Relaxed structures from a DFT study of Ni on In's site at the P core of the perfect 60° dislocation in InP (F-43m)

They can include metastable forms and reference structures, such as a clean host or a free molecule. Learned potentials proposed many of the starting structures, and made any amorphous part.

The defect in the dipole's cell (In287NiP288, net moment 3 μB), relaxed in r2SCAN:
576
Lattice="19.6787 -20.5315 -0.9592 23.5939 20.5315 0.4259 0 0 16.707" pbc="T T T"
P 25.757 -0.473 -0.324
P 23.931 -3.847 -0.044
In 19.057 -2.965 -0.045
In 26.344 -2.993 -0.04
P 21.711 -7.253 0.13
In 24.118 -6.409 0.103
P 16.71 -3.861 0.056
P 31.573 -3.572 0.103
P 21.516 -17.53 0.204
In 23.976 -16.655 0.2
P 24.14 -14.087 0.223
In 26.592 -13.261 0.236
P 26.645 -10.672 0.201
In 21.781 -9.815 0.202
In 29.087 -9.819 0.232
P 29.091 -7.2 0.151
In 16.907 -6.406 0.206
In 31.516 -6.232 0.204
In 12.051 -3.12 0.222
In 16.811 -16.686 0.264
P 16.955 -14.132 0.33
In 19.348 -13.238 0.257
P 19.379 -10.68 0.256
In 14.634 -9.873 0.393
P 14.567 -7.347 0.404
In 34.2 -2.895 0.412
P 12.246 -10.715 0.527
In 9.834 -6.583 0.618
P 42.143 -0.468 0.578
In 37.473 0.435 0.613
P 7.42 -7.314 0.746
P 35.001 -0.417 0.694
P 9.791 -4.079 0.755
P 38.003 2.956 0.765
In 5.373 -2.906 0.915
In 33.448 4.064 0.94
In 35.859 7.3 0.884
P 33.441 6.57 0.998
P 6.145 -0.428 1.096
In 1.323 0.469 1.1
P 31.09 3.182 1.071
In 31.021 10.697 1.096
In 8.691 0.513 1.159
P 9.379 2.984 1.167
In 28.663 7.358 1.174
P 28.624 9.884 1.201
P 11.798 6.043 1.293
P 26.314 6.426 1.306
In 14.136 7.158 1.349
P 14.2 9.794 1.273
P 21.488 9.817 1.346
In 16.63 10.658 1.335
In 23.885 10.697 1.307
P 16.72 13.247 1.333
P 23.955 13.255 1.341
In 26.348 14.162 1.289
Ni 11.773 3.651 1.397
In 26.447 3.881 1.364
P 19.118 6.397 1.398
In 21.52 7.255 1.378
In 19.166 14.089 1.368
P 19.399 16.653 1.433
P 26.558 16.713 1.382
In 21.858 17.545 1.433
P 16.86 2.978 1.485
P 24.107 2.962 1.482
In 19.265 3.833 1.496
P 14.884 -0.507 1.567
P 29.317 -0.421 1.728
In 17.252 0.436 1.664
In 24.527 0.43 1.731
P 22.163 -0.459 1.754
In 22.664 -2.986 2.021
In 31.42 0.857 2.027
P 20.281 -3.845 2.06
P 27.678 -3.809 2.085
In 15.472 -2.99 2.109
In 30.118 -2.898 2.129
P 25.374 -7.245 2.203
In 20.49 -6.397 2.213
In 27.8 -6.389 2.222
P 17.94 -17.574 2.342
In 20.358 -16.656 2.298
P 20.526 -14.097 2.34
In 22.946 -13.231 2.311
P 30.287 -10.76 2.323
P 22.993 -10.664 2.292
In 18.193 -9.816 2.349
In 25.418 -9.822 2.281
P 18.109 -7.266 2.294
P 32.728 -7.169 2.314
In 15.811 -13.246 2.43
P 13.166 -3.91 2.392
P 15.817 -10.709 2.468
In 13.347 -6.443 2.463
In 35.199 -6.393 2.457
P 35.389 -3.812 2.507
In 11.049 -9.893 2.624
In 37.907 -2.994 2.565
P 11.009 -7.381 2.692
P 38.567 -0.487 2.694
In 41.021 0.429 2.671
In 34.048 0.681 2.822
In 6.29 -6.428 2.855
In 8.787 -3.138 2.897
In 36.951 3.92 2.867
P 6.389 -3.891 2.978
P 34.558 3.163 3.006
P 37.015 6.447 2.957
In 32.26 7.381 3.101
P 9.575 -0.704 3.245
P 2.488 -0.426 3.165
In 4.974 0.467 3.18
P 5.51 2.997 3.229
In 8.042 3.792 3.221
In 29.916 4.051 3.172
P 29.87 6.56 3.248
P 32.221 9.895 3.168
P 13.1 2.96 3.258
P 8.118 6.379 3.283
In 10.606 7.13 3.304
In 13.003 10.732 3.338
In 27.448 10.733 3.302
P 15.459 6.378 3.447
In 25.115 7.284 3.399
P 17.863 9.816 3.428
P 25.072 9.835 3.387
In 20.281 10.67 3.435
P 27.488 13.272 3.362
In 22.781 14.116 3.437
In 13.579 0.408 3.537
P 27.646 3.013 3.458
In 15.526 3.791 3.536
P 22.737 6.399 3.469
In 17.873 7.24 3.477
P 20.365 13.235 3.452
P 23.015 16.672 3.51
In 25.437 17.597 3.479
P 20.517 2.973 3.603
In 22.896 3.844 3.559
P 18.527 -0.445 3.795
In 20.906 0.43 3.802
In 28.075 0.501 3.779
P 25.758 -0.471 3.855
P 23.932 -3.845 4.134
In 19.037 -2.963 4.118
In 26.345 -2.991 4.137
P 16.689 -3.864 4.212
P 21.712 -7.252 4.307
P 29.093 -7.207 4.325
In 24.12 -6.407 4.279
P 31.572 -3.573 4.279
P 21.531 -17.531 4.373
In 16.812 -16.687 4.439
In 23.997 -16.661 4.359
P 24.148 -14.093 4.395
In 26.599 -13.268 4.405
In 19.349 -13.236 4.432
P 19.382 -10.679 4.433
P 26.647 -10.678 4.375
In 21.782 -9.813 4.378
In 29.089 -9.83 4.398
In 16.9 -6.405 4.376
In 31.516 -6.233 4.378
P 11.455 -0.621 4.42
P 16.957 -14.134 4.505
In 14.62 -9.836 4.548
P 14.54 -7.302 4.537
In 12.079 -3.076 4.563
In 34.199 -2.895 4.587
P 12.241 -10.701 4.697
P 42.158 -0.468 4.745
In 9.823 -6.592 4.802
In 37.47 0.436 4.787
P 7.412 -7.32 4.928
P 34.998 -0.416 4.869
P 38.004 2.956 4.941
P 9.812 -4.101 4.955
In 5.363 -2.924 5.088
In 33.449 4.068 5.115
In 35.859 7.312 5.057
P 31.092 3.184 5.247
P 33.443 6.575 5.172
P 6.07 -0.445 5.291
In 8.605 0.412 5.316
In 1.345 0.467 5.255
In 31.018 10.694 5.274
P 9.236 2.917 5.355
In 11.831 3.624 5.412
In 28.661 7.357 5.35
P 14.21 9.829 5.448
P 28.622 9.882 5.378
In 26.445 3.88 5.541
P 11.781 6.263 5.455
P 26.313 6.425 5.484
In 14.193 7.212 5.513
P 21.487 9.816 5.522
In 16.644 10.674 5.51
In 23.884 10.695 5.482
P 16.726 13.259 5.509
P 23.954 13.252 5.517
In 19.172 14.094 5.543
In 26.347 14.156 5.464
P 19.118 6.397 5.574
In 21.52 7.254 5.555
P 19.404 16.657 5.607
P 26.55 16.705 5.555
In 21.864 17.547 5.605
P 14.919 -0.515 5.72
P 16.856 2.968 5.651
P 24.105 2.961 5.661
In 19.26 3.833 5.671
P 22.15 -0.458 5.928
P 29.319 -0.42 5.905
In 17.268 0.426 5.854
In 24.517 0.427 5.907
P 20.269 -3.842 6.226
In 22.655 -2.985 6.193
In 31.421 0.86 6.207
P 27.68 -3.809 6.26
In 15.497 -2.983 6.29
In 30.119 -2.897 6.306
P 25.376 -7.245 6.378
In 20.484 -6.394 6.385
In 27.802 -6.391 6.396
P 17.946 -17.576 6.513
In 20.364 -16.657 6.465
P 20.529 -14.098 6.513
In 22.948 -13.231 6.481
P 22.996 -10.665 6.466
P 30.281 -10.733 6.514
In 18.19 -9.815 6.522
In 25.42 -9.821 6.455
P 18.103 -7.265 6.465
P 32.728 -7.164 6.493
In 15.809 -13.238 6.596
P 15.81 -10.699 6.619
In 35.2 -6.391 6.634
P 13.222 -3.968 6.634
In 13.362 -6.487 6.651
P 35.389 -3.81 6.683
In 37.906 -2.993 6.738
In 11.047 -9.9 6.804
In 41.022 0.428 6.835
P 11.01 -7.391 6.872
P 38.568 -0.487 6.865
In 6.284 -6.436 7.037
In 34.05 0.682 6.999
In 36.951 3.923 7.041
In 8.774 -3.157 7.078
P 37.014 6.451 7.129
P 6.376 -3.901 7.159
P 34.559 3.164 7.18
P 2.456 -0.426 7.35
In 29.914 4.049 7.348
In 32.259 7.377 7.277
P 32.218 9.89 7.345
In 4.93 0.466 7.369
P 5.49 2.994 7.415
In 8.007 3.79 7.446
P 29.869 6.558 7.425
P 9.538 -0.721 7.456
P 8.111 6.376 7.467
In 10.578 7.175 7.531
In 13.005 10.74 7.521
In 27.444 10.728 7.48
P 27.481 13.266 7.54
P 13.134 2.855 7.59
P 27.644 3.011 7.635
P 15.452 6.374 7.624
P 22.734 6.396 7.647
In 25.112 7.281 7.576
P 17.861 9.812 7.605
P 25.068 9.831 7.564
In 20.28 10.667 7.611
P 20.363 13.233 7.629
In 22.779 14.113 7.613
In 13.569 0.289 7.704
In 15.553 3.788 7.709
In 22.89 3.841 7.737
In 17.872 7.236 7.653
P 23.011 16.67 7.686
In 25.432 17.593 7.655
P 20.509 2.971 7.781
P 25.755 -0.474 8.029
P 18.527 -0.449 7.988
In 20.905 0.43 7.987
In 28.072 0.498 7.954
P 23.928 -3.846 8.306
In 19.048 -2.967 8.301
In 26.342 -2.994 8.312
P 16.703 -3.866 8.398
In 23.978 -16.65 8.54
P 21.71 -7.252 8.479
P 29.092 -7.195 8.506
In 24.118 -6.408 8.454
P 31.574 -3.57 8.457
P 21.519 -17.53 8.551
In 16.814 -16.688 8.608
P 24.14 -14.084 8.573
In 26.589 -13.259 8.588
In 19.35 -13.238 8.607
P 19.38 -10.679 8.606
P 26.645 -10.672 8.554
In 21.781 -9.814 8.552
In 29.083 -9.811 8.588
In 16.905 -6.408 8.555
In 31.518 -6.229 8.558
P 11.422 -0.653 8.61
P 16.957 -14.134 8.67
In 14.63 -9.87 8.723
P 14.56 -7.344 8.714
In 12.06 -3.106 8.744
In 34.202 -2.893 8.765
P 12.243 -10.713 8.873
P 42.132 -0.468 8.922
In 9.82 -6.611 8.983
P 35.004 -0.416 9.045
In 37.477 0.435 8.962
P 7.407 -7.332 9.106
P 9.795 -4.122 9.141
P 38.005 2.957 9.114
In 35.858 7.302 9.233
In 5.351 -2.931 9.266
In 33.449 4.063 9.291
P 33.441 6.569 9.348
In 1.306 0.472 9.43
P 31.091 3.18 9.422
P 6.03 -0.446 9.477
In 8.566 0.38 9.523
In 28.658 7.352 9.527
In 31.014 10.683 9.451
P 9.213 2.891 9.56
P 11.776 6.241 9.644
P 14.206 9.822 9.627
P 28.617 9.876 9.556
In 26.34 14.151 9.641
In 11.796 3.591 9.68
In 26.442 3.877 9.718
P 26.31 6.422 9.66
In 14.187 7.205 9.697
In 21.514 7.249 9.732
P 21.483 9.811 9.699
In 16.641 10.669 9.688
In 23.88 10.691 9.659
P 23.947 13.248 9.694
P 16.722 13.255 9.686
In 19.167 14.091 9.719
P 26.54 16.7 9.734
P 16.841 2.957 9.84
P 24.101 2.959 9.838
P 19.11 6.388 9.752
P 19.395 16.654 9.783
In 21.852 17.545 9.778
In 19.252 3.823 9.852
P 14.876 -0.534 9.96
In 17.24 0.408 10.037
P 22.156 -0.46 10.106
P 29.317 -0.422 10.08
In 24.522 0.427 10.083
P 20.278 -3.845 10.408
P 27.678 -3.81 10.438
In 22.662 -2.987 10.372
In 31.422 0.855 10.377
In 15.506 -2.995 10.478
In 30.118 -2.899 10.484
In 20.358 -16.658 10.646
P 22.992 -10.664 10.644
In 25.417 -9.821 10.636
P 18.108 -7.266 10.644
P 25.373 -7.245 10.556
In 20.489 -6.397 10.563
In 27.8 -6.391 10.58
P 17.939 -17.572 10.692
P 20.525 -14.098 10.691
In 22.945 -13.231 10.665
P 30.279 -10.735 10.691
In 18.192 -9.817 10.699
P 32.728 -7.166 10.67
In 15.814 -13.257 10.771
P 15.82 -10.722 10.795
In 13.369 -6.543 10.816
In 35.199 -6.391 10.813
P 13.244 -4.028 10.777
P 35.389 -3.811 10.861
In 37.907 -2.993 10.919
In 11.046 -9.92 10.981
P 38.566 -0.486 11.046
In 41.021 0.43 11.023
P 11.007 -7.412 11.051
In 6.28 -6.444 11.212
In 34.05 0.678 11.174
In 36.951 3.917 11.217
P 6.371 -3.908 11.334
In 8.772 -3.172 11.265
P 37.014 6.444 11.306
P 34.558 3.161 11.357
P 2.412 -0.425 11.521
In 4.86 0.488 11.523
In 29.914 4.043 11.524
In 32.257 7.368 11.454
P 32.215 9.879 11.521
P 5.473 3.003 11.591
In 7.991 3.803 11.641
P 8.104 6.385 11.645
P 29.866 6.551 11.601
P 9.535 -0.74 11.69
In 10.573 7.173 11.72
P 25.064 9.829 11.741
In 13.004 10.738 11.702
In 27.44 10.725 11.656
P 27.476 13.263 11.717
P 27.644 3.008 11.81
P 15.444 6.368 11.806
P 22.731 6.395 11.823
In 17.867 7.231 11.832
In 25.109 7.279 11.752
P 17.856 9.808 11.783
In 20.276 10.663 11.789
P 20.356 13.229 11.805
In 22.771 14.11 11.789
In 25.41 17.59 11.825
P 13.115 2.844 11.858
In 15.546 3.783 11.907
In 22.885 3.84 11.914
P 22.994 16.667 11.861
In 13.643 0.31 12.025
P 20.502 2.971 11.964
In 28.074 0.497 12.13
P 25.757 -0.474 12.205
P 18.533 -0.448 12.161
In 20.91 0.431 12.161
P 23.93 -3.847 12.485
In 19.056 -2.965 12.479
In 26.343 -2.993 12.49
In 24.117 -6.409 12.632
P 16.711 -3.862 12.583
P 31.573 -3.574 12.634
P 21.514 -17.53 12.732
In 23.973 -16.654 12.727
P 26.644 -10.674 12.733
In 21.78 -9.815 12.731
P 21.71 -7.253 12.659
P 29.092 -7.207 12.686
In 16.908 -6.409 12.735
In 31.515 -6.234 12.737
In 16.812 -16.687 12.792
P 24.141 -14.087 12.753
In 26.592 -13.262 12.777
In 19.347 -13.239 12.786
P 19.378 -10.68 12.786
In 29.088 -9.83 12.778
P 11.458 -0.822 12.789
P 16.954 -14.133 12.857
In 14.639 -9.899 12.896
P 14.577 -7.377 12.879
In 12.094 -3.294 12.907
In 34.2 -2.896 12.943
P 12.245 -10.72 13.054
P 42.14 -0.467 13.108
In 37.473 0.434 13.142
In 9.814 -6.647 13.165
P 35 -0.417 13.224
P 7.398 -7.347 13.282
P 9.779 -4.158 13.324
P 38.003 2.955 13.294
In 5.323 -2.93 13.422
In 35.858 7.296 13.411
In 33.449 4.061 13.469
P 33.44 6.566 13.527
P 5.947 -0.429 13.621
In 1.319 0.47 13.63
P 31.091 3.179 13.6
In 31.009 10.669 13.626
In 8.415 0.415 13.66
P 9.187 2.891 13.742
In 28.656 7.346 13.703
P 28.611 9.869 13.732
P 11.768 6.246 13.83
P 26.308 6.419 13.836
P 14.204 9.821 13.806
In 23.878 10.691 13.836
In 26.334 14.151 13.815
In 26.444 3.875 13.893
P 19.111 6.394 13.93
In 14.181 7.202 13.883
In 21.515 7.25 13.909
P 21.482 9.812 13.877
In 16.638 10.668 13.867
P 23.943 13.248 13.87
P 16.722 13.254 13.864
In 19.168 14.091 13.898
P 26.518 16.702 13.904
P 16.831 2.968 14.039
P 24.104 2.957 14.011
In 11.789 3.605 13.968
In 19.244 3.831 14.036
P 19.398 16.655 13.963
In 21.856 17.546 13.963
P 14.916 -0.486 14.214
In 17.283 0.427 14.22
P 22.157 -0.461 14.282
P 29.318 -0.423 14.257
In 24.522 0.425 14.26
In 22.662 -2.988 14.55
P 20.278 -3.845 14.589
P 27.678 -3.809 14.614
In 31.421 0.855 14.56
P 25.373 -7.245 14.733
In 20.488 -6.397 14.742
In 15.516 -2.98 14.657
In 30.118 -2.899 14.66
In 20.356 -16.657 14.828
In 22.943 -13.232 14.842
P 22.992 -10.665 14.821
In 25.416 -9.821 14.814
P 18.106 -7.267 14.825
P 32.727 -7.173 14.848
In 27.799 -6.389 14.753
P 17.938 -17.573 14.872
P 20.524 -14.098 14.869
P 30.284 -10.768 14.879
In 18.19 -9.818 14.879
In 15.811 -13.247 14.958
P 15.813 -10.709 14.992
In 13.406 -6.608 14.996
In 35.197 -6.396 14.991
P 13.306 -4.109 14.951
P 35.388 -3.814 15.038
In 37.906 -2.995 15.097
In 11.045 -9.924 15.162
P 11.021 -7.416 15.23
P 38.565 -0.488 15.224
In 41.018 0.429 15.203
In 6.268 -6.457 15.384
In 8.696 -3.184 15.409
In 34.05 0.679 15.354
In 36.951 3.918 15.397
P 6.314 -3.92 15.497
P 11.529 -0.966 15.504
P 34.558 3.162 15.536
P 37.014 6.445 15.486
In 32.257 7.368 15.632
P 9.39 -0.716 15.731
P 2.452 -0.425 15.716
In 29.914 4.044 15.701
P 32.214 9.88 15.7
In 4.918 0.482 15.759
P 5.474 3.003 15.775
P 8.11 6.376 15.825
P 29.866 6.553 15.778
In 27.439 10.721 15.833
In 7.998 3.789 15.851
In 25.112 7.279 15.929
P 25.063 9.828 15.918
In 12.998 10.728 15.885
P 27.466 13.258 15.892
P 27.643 3.009 15.987
P 15.449 6.378 15.985
P 22.734 6.397 15.999
In 10.6 7.118 15.955
In 17.867 7.236 16.011
P 17.86 9.812 15.96
In 20.278 10.667 15.967
P 20.361 13.233 15.984
In 22.777 14.113 15.969
P 23.008 16.67 16.043
In 25.428 17.594 16.017
P 20.515 2.972 16.133
In 15.497 3.793 16.103
In 22.894 3.843 16.087
In 13.567 0.489 16.198
P 13.018 3.001 16.232
P 18.548 -0.448 16.343
In 20.921 0.433 16.341
In 28.074 0.497 16.307
